When a Ga atom (neighbours O at 1.86, 1.95, 1.98 and 2.25 Å; H at 1.55 Å; nearest metal Ga at 3.02 Å; 1.55 Å from the defect) at an O vacancy holding one H (charge -1; as H on metal; the missing O was bonded to 3 Ga; nearest metals Ga at 1.9 Å, Ga at 2.0 Å, Ga at 2.5 Å, Ga at 2.9 Å and Zn at 3.0 Å) in amorphous Ga-Zn oxide (Ga:Zn = 5:1) is calculated with r2SCAN (remark: not checked against measurements; a learned potential made the glass; metals trap two of the electrons; includes a lasting rearrangement of the glass; without the cell's charged background, about 0.2 eV higher per unit of positive charge; with the core hole its sign may differ), the Ga 1s XPS binding energy shift (initial-state approximation) referenced to the mean of all Ga sites in the defect-free film is 0.01 eV and the ΔE_B(Ga 1s, initial state) with respect to the same site in the defect-free cell is 0.03 eV.